1. gallium(III) nitride, point defect Sb$_{\mathrm{N}}$, charge +1, spin 1/2, about C1 symmetry, nucleus: Sb with 4 Ga at 2.40 to 2.48 Å, part of the defect and with the most spin: r²SCAN on HSE06 geometries (remark: the isotropic part lacks core polarization; in a test radical the isotropic part was over 25% off the all-electron value) isotropic ¹²¹Sb hyperfine coupling a -181 MHz, axial ¹²¹Sb hyperfine coupling b (A∥ = a + 2b) 374 MHz
2. amorphous In-Ga-Zn oxide (In:Ga:Zn = 4:1:1), In atom (bonded to 6 O; 2.44 Å from the defect) at interstitial H (charge +1; as a hydroxyl; nearest metals In at 2.4 Å, In at 2.8 Å, In at 2.8 Å, In at 2.9 Å and Ga at 3.0 Å): r2SCAN (remark: not checked against measurements; a learned potential made the glass; without the cell's charged background, about 0.2 eV higher per unit of positive charge; with the core hole its sign may differ) initial-state In 1s binding-energy shift (relative to its element's mean in the defect-free film) 0.38 eV, initial-state In 1s binding-energy shift (relative to the same atom without the defect) 0.05 eV
3. reaction Ru(chd)* → Ru* + chd* on Al-terminated RuAl(100) precovered with 9.3 Al per nm², 1.07 nm² cell, chd: 1,3-cyclohexadiene: r²SCAN+rVV10//rev-vdW-DF2 (remark: the same calculation in rev-vdW-DF2 missed its lab check on clean surfaces' barriers; only an estimate, as no saddle converged; the clean surface's value is doubtful) energy of the transition state less that on the clean surface, both relative to the gas -1.46 eV
4. hydroxylated α-cristobalite SiO$_2$(101) (single silanols, 4.9 OH/nm²), C atom (in a molecule with no bond to the surface; bonded to 2 H and 2 C; one of 2 alike) of intact adsorbed trimethyl(pyrrolidino)silane, coverage 0.61 per nm²: PBEsol ΔSCF on r²SCAN+rVV10 geometries (remark: not checked against measurements) core-level C 1s binding-energy shift (relative to C bonded to 2 H and 2 C in gaseous SiMe3(NC4H8)) -0.08 eV
5. O vacancy near the amorphous HfO$_2$/amorphous In$_2$O$_3$ interface, 0.3 Å into the amorphous In2O3 from interface 2, at a site bonded to 2 Hf + 2 In, Fermi level at the VBM of amorphous In2O3, against O2 molecules: HSE06 (remark: one site in one model; the defect moves or rebonds away from this site; not converged with the cell's size; a lower structure may be missing; not checked against measurements) formation energy (charge +2) -2.64 eV
6. diamond cubic Si [Fd-3m], Zn on Si's site next to interstitial Cu, charge +1, spin 1, about C3v symmetry, nucleus: Si with 4 Si at 2.36 to 2.37 Å, 3.79 Å from the atom with the most spin, mean of 6 alike: r²SCAN on HSE06 geometries (remark: the ground state is unsure; probably depends on the cell's size; the isotropic part lacks core polarization) isotropic ²⁹Si hyperfine coupling a -5.97 MHz, axial ²⁹Si hyperfine coupling b (A∥ = a + 2b) -2.03 MHz
7. rhodium metal [Fm$\bar{3}$m, no. 225], freestanding 1.1-nm-thick (111)-oriented thin film, 5 atomic layers, with 8 N atoms/nm² adsorbed in an ordered layer on the top face, 300 K, current along [10-1]: PBEsol on rescaled r²SCAN geometries (remark: not checked against measurements; functionals differ widely on its moments) ballistic conductance per width 22.1 G₀/nm, ballistic conductance per cross-sectional area 1.57 ×10¹⁵ S/m², ratio to the bulk's ballistic conductance per area 0.673, ratio to the bulk's conductivity (at the same constant relaxation time) 0.426, ratio to the clean film's ballistic conductance (along the same crystal direction) 0.820
8. osmium monosilicide [Pm$\bar{3}$m, no. 221], randomly distributed Si vacancies, 6.1 per 100 lattice sites, or 12% of the Si sites, atoms at rest, averaged over directions: r²SCAN + Kubo-Greenwood on PBEsol geometries (remark: not checked against measurements; spin-orbit coupling, which is left out, would probably raise it) residual resistivity 30.6 μΩ cm, residual resistivity per defect concentration 5.0 μΩ cm per % of sites
9. zinc-blende boron phosphide, point defect Mo$_{\mathrm{i}}$: DD-RSH-CAM (remark: a lower state may be missing; a charge may not be stable; this method missed its lab check) highest stable charge 2 e
10. wurtzite cadmium selenide, point defect W$_{\mathrm{i}}$, in the growth that favours it most, with chemical potentials relative to the elements of 0 eV for W: r²SCAN+rVV10 with HSE06 band edges (remark: a lower state may be missing; not checked against measurements) formation energy with Fermi level at valence band top (charge +2) 2.83 eV
11. gas-phase reaction V(OiPr)4 → VH(OiPr)3 + Me2CO: PBE0-D3(BJ) (remark: not checked against measurements; the saddle lies below the separated products) activation enthalpy at 298 K (one step) 188.0 kJ/mol, activation entropy at 298 K and 1 bar (one step) 6 J/(mol K)
12. gaseous NbCl2⁻, triplet, anion of: niobium dichloride: PBE0-D3(BJ)//ωB97X-D3(BJ) (remark: a ground state's spin is unsure) electronic energy of the quintet relative to the triplet -0.35 eV